Calculated properties

| compound | system | functional | remark | result |
|---|---|---|---|---|
| reaction Mo(N(CH3)2)4* → Mo(CH3NCH2)(N(CH3)2)3* + H* on Mo(110) precovered with 1.7 N(CH3)2 per nm² | 1.75 nm² cell | harmonic transition-state theory on rev-vdW-DF2 | this method missed its lab check on clean surfaces' barriers; may be too fast, as any rise to the separated fragments isn't counted | log10 of the forward rate constant in s⁻¹ at 200 °C 10.0; log10 of the forward rate constant in s⁻¹ at 300 °C 10.4; log10 of the forward rate constant in s⁻¹ at 400 °C 10.7; base-10 logarithm of the reaction probability per incident gas molecule at 300 °C, if not blocked by the layer 0.0 |
| dissociation of adsorbed CH₃C(CH)C(CH₂)(CH₃)O into adsorbed CH₃C(C)C(CH₂)(CH₃)O and H on Ru(0001) | - | harmonic transition-state theory on RPBE//rev-vdW-DF2 | - | log10 of the forward rate constant in s⁻¹ at 200 °C 12.9; log10 of the forward rate constant in s⁻¹ at 300 °C 13.0; log10 of the forward rate constant in s⁻¹ at 400 °C 13.1; log10(k_rev/s⁻¹) at 300 °C, per site at unit coverages 7.5 |